PBE+D3(BJ) gives tetragonal barium gold gallium hydride (Ba2AuGaH8) [P4mm] a formation energy of -0.14 eV per atom.